DFT results

At the DFT-PBEsol level, BaMnNiAs2 (I-4m2) (spins 120° spiral) shows a magnetic moment per atom of 0.00 Bohr magnetons per atom.